DFT results

- Al-Co-Ni compound Al$_{12}$CoNi$_2$ (C2/m): r²SCAN-L density of states within about 0.4 eV of the Fermi level 0.374 states/eV per atom
- Ba-Au-In-Al compound Ba$_2$AuIn$_3$Al$_4$ (P$\bar{4}$m2), $\mathrm{Si_{In}}$ center (4-fold site), 16.7% Si doping: PBEsol (remark: doubtful) density of states within about 0.4 eV of the Fermi level 0.342 states/eV per atom
- Rh-Pt-Au compound Rh$_2$Pt$_9$Au (P4/mmm), $\mathrm{Zn_{Rh}}$ center, substitution level 1/4: r2SCAN density of states within about 0.4 eV of the Fermi level 1.302 states/eV per atom
- Y-In compound YIn$_7$ (Fm$\bar{3}$m), $\mathrm{Tl_{In}}$ center (next to 10 In and 2 Y), substitution level 1/28: PBEsol density of states within about 0.4 eV of the Fermi level 0.477 states/eV per atom
- Fe-Co-Pt-Ni compound Fe$_6$Co$_3$Pt$_4$Ni$_3$ (Cmmm), $\mathrm{Cr_{Fe}}$ center (next to 2 Co, 4 Fe, 2 Ni and 4 Pt), substitution level 1/12: r2SCAN density of states within about 0.4 eV of the Fermi level 0.617 states/eV per atom, spin polarisation near the Fermi level -41.73 %, net spin moment of the cell 55.42 μB, largest spin moment on one atom 3.226 μB
- Hf7TiC8 (R-3m): r²SCAN+SOC density of states within about 0.4 eV of the Fermi level 0.126 states/eV per atom
- barium magnesium bismuth oxide Ba$_2$MgBiO$_6$ (Fm$\bar{3}$m): r2SCAN density of states within about 0.4 eV of the Fermi level 0.729 states/eV per atom
- HfTi$_2$CN$_2$ (P$\bar{3}$m1): LDA density of states within about 0.4 eV of the Fermi level 0.340 states/eV per atom
- LaRh2Zn3 (P6/mmm): r2SCAN density of states within about 0.4 eV of the Fermi level 0.490 states/eV per atom
- calcium cobalt platinum nitride Ca$_2$CoPtN (P4/mmm), $\mathrm{V_{Co}}^{0}$ center, 30-atom supercell: r²SCAN+rVV10 (remark: doubtful: the cells may be in different spin or electronic states, so their differences needn't come from the stated change) density of states within about 0.4 eV of the Fermi level 0.309 states/eV per atom
- tantalum niobium vanadium carbide Ta$_3$NbV$_2$C$_3$ (Cm), $\mathrm{v_{C}}^{0}$ center (next to 2 Nb, 3 Ta and 1 V), 27-atom supercell: PBEsol density of states within about 0.4 eV of the Fermi level 0.573 states/eV per atom
- MgSc4Ir2Cu (R-3m), neutral Cu-on-Ir antisite, 32-atom cell: optB88-vdW density of states within about 0.4 eV of the Fermi level 0.683 states/eV per atom